Within PET-OMat-S (machine-learned potential), ordered InAs0.75Sb0.25 in Amm2 is found to have an average volume per atom of 31.4 Å³/atom.
GaAlO3 in Cm was studied in MACE-MPA-0+D3(BJ) (machine-learned potential), where its average volume per atom equals 10.1 Å³/atom.
Al8P2As3Sb3 in P3m1 was studied in MACE-MPA-0 (machine-learned potential), where its average volume per atom equals 24.9 Å³/atom.
Within revTPSS, gamma-TiAl in P4/mmm is found to have an average volume per atom of 15.9 Å³/atom.
Within PET-MAD-S 1.6 (machine-learned potential), LaIrIn5 in P4/mmm (biaxial ε_∥ = -0.8%, (001) plane) is found to have an average volume per atom of 23.8 Å³/atom.
Within GFN1-xTB (tight binding), zinc-blende Si0.5Ge0.5 in F-43m is found to have an average volume per atom of 23.1 Å³/atom.
Within PBE+D3(BJ), AlB3P4 in Pmm2 (under 1.5 GPa) is found to have an average volume per atom of 16.2 Å³/atom.
Within PET-OMat-S (machine-learned potential), Ti2CN in C2/m (C2/m configuration) is found to have an average volume per atom of 9.9 Å³/atom.